DFT results

| compound | space group | system | theory | refractive index at 532 nm (for photon energies below the direct gap) | double refraction at 532 nm (if that is longer than the direct-gap wavelength) |
|---|---|---|---|---|---|
| Li₅Al₃B₂Te₁₀ | I4̄ | gap: own, wavelength: 532, thickness: 500 | r2SCAN with independent particles and B3LYP's gap, at 532 nm | 2.58 | 0.046 |